compound  space group  theory  heat of formation [eV atom⁻¹]
Li2RhGa  F-43m  MACE-MPA-0 (machine-learned potential)  -0.49
YScIn2N4  Pmm2  DFT-r2SCAN  -1.01